AlGePSr2 in P21/m, lanthanum at the strontium position (La_Sr), site 2e at 0.23 0.25 0.96, in the growth that favours it most; r2SCAN+rVV10 with HSE06 band edges; E_f(q = +1, EF = E_VBM): -0.14 eV; E_f(q = 0, EF = E_VBM): 0.53 eV
double perovskite Ca2CoO6W, (001) facet, half a layer of Ca2O2 termination above 2 O, from the bulk band edges; HSE06 hybrid DFT; VBM depth below vacuum: 4.37 eV